Simulation summary

When monoclinic Cd₄SeS₂Te (space group Cm) is calculated with DFT (LDA) (remark: doubtful: it includes the strain energy of another functional's geometry), the heat of formation is -0.50 eV/atom. We ran B3PW91 on rhombohedral cesium germanium bromide (space group R3m) and found that its cell volume per atom is 38.9 Å³/atom. When LaAuSe2 (space group Pnnm) is calculated with DFT-r2SCAN, the calculated electronic band gap is 1.89 eV. We ran DFT-PBEsol on trigonal Li₂TaNbO₄ (space group P3̄m1) (m/n superlattice, m = 2, n = 2) and found that its heat of formation is -2.51 eV/atom. When Sr6Te3S2Se (space group C2) is calculated with DFT-r2SCAN, the mean S–neighbor distance (6 nearest neighbors) is 3.130 Å and the mean Te–neighbor distance (6 nearest neighbors) is 3.286 Å. We ran DFT-r2SCAN on trigonal InAl₃Sb₂As₂ (space group P3m1) (remark: without LO-TO splitting) and found that its top zone-centre optical mode is 352 cm⁻¹. We ran DFT-r2SCAN on tetragonal cadmium orthosilicate (space group I4̄2d) and found that its lowest zone-center optical phonon frequency (negative if imaginary) is 68.48 cm⁻¹. We ran DFT-PBEsol on tetragonal GdTeSe₂O (space group P4/nmm) (in the unit cell of LaTeSe₂O) and found that its lowest zone-center optical phonon frequency (negative if imaginary) is 31.75 cm⁻¹.